Calculated properties

hexagonal TlNbSe2 in P-6m2; r²SCAN+rVV10; average volume per atom 24.6 Å³ per atom
rhombohedral Ti3Cu2C2 in R-3m; r²SCAN; bulk modulus 165 GPa
tetragonal LaCuSb2 in P4/nmm; PBEsol; volumetric mass density 7.72 g/cm3; energy relative to competing phases -20 meV/atom; DOS(E_F) 0.34 per eV per atom
orthorhombic Gd2TiO5 in Pnma; HSE06; calculated lowest direct bandgap 5.25 eV; calculated band gap including spin-orbit coupling 5.13 eV
LiHfPtGa in F-43m; r²SCAN+rVV10; E_f -0.88 eV per atom
triclinic K3SbO in P-1; r²SCAN+rVV10; E_f -1.08 eV per atom
hexagonal YNb3O6 in P6_322; r²SCAN; E_f -2.99 eV per atom
Ti4GeO10 in I41/a; r²SCAN; volumetric mass density 4.18 g/cm3; energy relative to competing phases 20 meV/atom; atomization energy per atom 6.41 eV per atom